DFT results

rev-vdW-DF2 gives BI on Mo(321) (remark: some starts fell apart, so it may be short-lived) a shortest bond from adsorbate B to surface Mo of 2.11 Å, a shortest bond from adsorbate I to surface Mo of 2.87 Å and a B-I bond length within the adsorbate of 2.40 Å.